At the DD-PBE0 on HSE06 geometries level, Pd on Zn's site in wurtzite ZnO (space group P63mc) (charge 0, spin 1, about Cs symmetry, nucleus: O with 3 Zn at 1.93 to 1.97 Å and 1 Pd at 2.13 Å, 2.13 Å from the atom with the most spin, mean of 2 alike) shows an isotropic ¹⁷O hyperfine coupling a of -11.7 MHz, an axial ¹⁷O hyperfine coupling b (A∥ = a + 2b) of -6.57 MHz, a quadrupole coupling eQVzz/h of ¹⁷O of -0.83 MHz and a net spin on the atom (in its Voronoi cell) of 0.101 electrons.

According to DD-PBE0 on HSE06 geometries, the Vac_Mg-Ti_Mg complex in magnesium oxide (MgO) (space group Fm-3m) (charge -2, spin 1, about C2v symmetry, nucleus: O with 6 Mg at 2.07 to 2.18 Å, 4.7 Å from the atom with the most spin, mean of 4 alike) has an isotropic ¹⁷O hyperfine coupling a of -0.28 MHz, an axial ¹⁷O hyperfine coupling b (A∥ = a + 2b) of -0.12 MHz, a quadrupole coupling eQVzz/h of ¹⁷O of 0.26 MHz and a net spin on the atom (in its Voronoi cell) of 0.001 electrons.

According to r²SCAN on HSE06 geometries, Co on Ti's site in tetragonal SrTiO3 (space group I4/mcm) (charge -1, spin 2, about C1 symmetry, nucleus: O with 1 Ti at 1.87 Å, 1 Co at 2.02 Å and 2 Sr at 2.66 to 2.67 Å, 2.02 Å from the atom with the most spin) (remark: the ground state is unsure; some of the distortion may be the host's own; in a test radical the isotropic part was over 25% off the all-electron value) has an isotropic ¹⁷O hyperfine coupling a of -16.3 MHz and an axial ¹⁷O hyperfine coupling b (A∥ = a + 2b) of -2.56 MHz.

According to PBEsol on HSE06 geometries, a Pt_Al center in alpha-Al2O3 (charge -2, spin 1/2, about C1 symmetry, nucleus: O with 3 Al at 1.76 to 1.89 Å and 1 Pt at 2.02 Å, 2.02 Å from the atom with the most spin) (remark: this charge is never the stable one) has an isotropic ¹⁷O hyperfine coupling a of -4.37 MHz, an axial ¹⁷O hyperfine coupling b (A∥ = a + 2b) of -6.80 MHz, a quadrupole coupling eQVzz/h of ¹⁷O of 1.90 MHz and a net spin on the atom (in its Voronoi cell) of 0.045 electrons.

At the DD-PBE0 on HSE06 geometries level, a Sn_Hf center in hafnon (HfO4Si) (charge -1, spin 1/2, about D2d symmetry, nucleus: O with 1 Si at 1.61 Å, 1 Hf at 2.17 Å and 1 Sn at 2.20 Å, 2.2 Å from the atom with the most spin, mean of 4 alike) (remark: this charge is never the stable one) shows an isotropic ¹⁷O hyperfine coupling a of -106 MHz, an axial ¹⁷O hyperfine coupling b (A∥ = a + 2b) of -9.94 MHz, a quadrupole coupling eQVzz/h of ¹⁷O of 3.22 MHz and a net spin on the atom (in its Voronoi cell) of 0.071 electrons.

At the HSE level, the Sc_Hf-Ga_Hf complex in ordered Hf0.5Zr0.5O2 (space group Pc) (polar orthorhombic phase, Hf and Zr in alternate (001) planes, charge -1, spin 1/2, about C1 symmetry, nucleus: O with 1 Sc at 2.05 Å, 1 Zr at 2.11 Å and 1 Hf at 2.17 Å, 2.69 Å from the atom with the most spin) (remark: this charge is never the stable one) shows an isotropic ¹⁷O hyperfine coupling a of -12.8 MHz, an axial ¹⁷O hyperfine coupling b (A∥ = a + 2b) of -10.6 MHz, a quadrupole coupling eQVzz/h of ¹⁷O of 1.60 MHz, a field-gradient asymmetry η of 0.61, a net spin on the atom (in its Voronoi cell) of 0.060 electrons and a net s spin on the atom (in its PAW sphere) of 0.002 electrons.

At the HSE level, a S_O center in quartz-type GeO2 (charge +1, spin 1/2, about C1 symmetry, nucleus: O with 2 Ge at 1.74 to 1.75 Å, 2.94 Å from the atom with the most spin) (remark: a lower, rearranged state exists) shows an isotropic ¹⁷O hyperfine coupling a of -1.72 MHz, an axial ¹⁷O hyperfine coupling b (A∥ = a + 2b) of -4.01 MHz, a quadrupole coupling eQVzz/h of ¹⁷O of -7.57 MHz, a field-gradient asymmetry η of 0.43, a net spin on the atom (in its Voronoi cell) of 0.021 electrons and a net p spin on the atom (in its PAW sphere) of 0.019 electrons.

At the r²SCAN on HSE06 geometries level, a Be_Hf center in monoclinic HfO2 (space group P21/c) (charge -1, spin 1/2, about C1 symmetry, nucleus: O with 3 Hf at 2.09 to 2.18 Å and 1 O at 2.19 Å, 2.19 Å from the atom with the most spin) (remark: this charge is never the stable one; in a test radical the isotropic part was over 25% off the all-electron value) shows an isotropic ¹⁷O hyperfine coupling a of -67.3 MHz and an axial ¹⁷O hyperfine coupling b (A∥ = a + 2b) of -49.9 MHz.

At the r²SCAN on HSE06 geometries level, the Zr_Si-Al_Si complex in α-quartz O2Si (charge 0, spin 1/2, about C1 symmetry, nucleus: O with 1 Si at 1.61 Å and 1 Al at 1.73 Å, 2.39 Å from the atom with the most spin) (remark: HSE06, which gave the structure, may spread the hole too far; in a test radical the isotropic part was over 25% off the all-electron value) shows an isotropic ¹⁷O hyperfine coupling a of -43.8 MHz and an axial ¹⁷O hyperfine coupling b (A∥ = a + 2b) of -44.0 MHz.

According to r²SCAN on HSE06 geometries, the Ta_Zr-Ga_Zr complex in monoclinic O2Zr (space group P21/c) (charge -1, spin 1/2, about C1 symmetry, nucleus: O with 1 Ga at 2.07 Å, 2 Zr at 2.17 to 2.42 Å and 1 Ta at 2.22 Å, 2.22 Å from the atom with the most spin) (remark: in a test radical the isotropic part was over 25% off the all-electron value) has an isotropic ¹⁷O hyperfine coupling a of -3.25 MHz and an axial ¹⁷O hyperfine coupling b (A∥ = a + 2b) of -2.96 MHz.

According to HSE, the H_i-N_O complex in cubic O3Y2 (charge +1, spin 1/2, about C1 symmetry, nucleus: O with 4 Y at 2.19 to 2.31 Å, 4.55 Å from the atom with the most spin) (remark: this charge is never the stable one) has an isotropic ¹⁷O hyperfine coupling a of -4.28 MHz, an axial ¹⁷O hyperfine coupling b (A∥ = a + 2b) of -4.29 MHz, a quadrupole coupling eQVzz/h of ¹⁷O of -0.83 MHz, a field-gradient asymmetry η of 0.39, a net spin on the atom (in its Voronoi cell) of 0.025 electrons and a net s spin on the atom (in its PAW sphere) of 0.001 electrons.

According to DD-PBE0 on HSE06 geometries, the Vac_O-Zr_La complex in hexagonal La2O3 (charge -2, spin 3/2, on the O site with 4 La at a mean 2.39 Å, about C3v symmetry, nucleus: O with 1 Zr at 2.06 Å and 3 La at 2.41 to 2.61 Å, 2.61 Å from the atom with the most spin, mean of 3 alike) has an isotropic ¹⁷O hyperfine coupling a of -1.61 MHz, an axial ¹⁷O hyperfine coupling b (A∥ = a + 2b) of 1.24 MHz, a quadrupole coupling eQVzz/h of ¹⁷O of -1.28 MHz and a net spin on the atom (in its Voronoi cell) of 0.113 electrons.

At the DD-PBE0 on HSE06 geometries level, an Os_Sn center in rutile O2Sn (charge +1, spin 3/2, about D2h symmetry, nucleus: O with 3 Sn at 2.05 to 2.08 Å, 3.79 Å from the atom with the most spin, mean of 4 alike) shows an isotropic ¹⁷O hyperfine coupling a of -2.97 MHz, an axial ¹⁷O hyperfine coupling b (A∥ = a + 2b) of -0.52 MHz, a quadrupole coupling eQVzz/h of ¹⁷O of 6.71 MHz and a net spin on the atom (in its Voronoi cell) of 0.012 electrons.

At the PBEsol on HSE06 geometries level, the N_O-Mg_In complex in bixbyite In2O3 (charge +1, spin 1/2, on the In site with 6 O at a mean 2.19 Å, about C1 symmetry, nucleus: O with 4 In at 2.14 to 2.24 Å, 2.72 Å from the atom with the most spin) shows an isotropic ¹⁷O hyperfine coupling a of -14.6 MHz, an axial ¹⁷O hyperfine coupling b (A∥ = a + 2b) of -7.39 MHz, a quadrupole coupling eQVzz/h of ¹⁷O of 1.73 MHz and a net spin on the atom (in its Voronoi cell) of 0.045 electrons.

At the HSE level, the Ga_i-N_O complex in monoclinic Ga2O3 (charge +1, spin 1/2, on the O site with 3 Ga at a mean 1.87 Å, about Cs symmetry, nucleus: O with 4 Ga at 1.89 to 2.18 Å, 3.06 Å from the atom with the most spin) (remark: this charge is never the stable one) shows an isotropic ¹⁷O hyperfine coupling a of -68.1 MHz, an axial ¹⁷O hyperfine coupling b (A∥ = a + 2b) of -8.82 MHz, a quadrupole coupling eQVzz/h of ¹⁷O of -2.57 MHz, a field-gradient asymmetry η of 0.66, a net spin on the atom (in its Voronoi cell) of 0.060 electrons and a net s spin on the atom (in its PAW sphere) of 0.008 electrons.

According to HSE, a Co_Ti center in rutile O2Ti (charge -2, spin 3/2, about D2h symmetry, nucleus: O with 2 Ti at 1.87 to 1.88 Å and 1 Co at 2.05 Å, 2.05 Å from the atom with the most spin, mean of 2 alike) has an isotropic ¹⁷O hyperfine coupling a of -13.2 MHz, an axial ¹⁷O hyperfine coupling b (A∥ = a + 2b) of -1.29 MHz, a quadrupole coupling eQVzz/h of ¹⁷O of -1.71 MHz, a field-gradient asymmetry η of 0.51, a net spin on the atom (in its Voronoi cell) of 0.025 electrons and a net s spin on the atom (in its PAW sphere) of 0.004 electrons.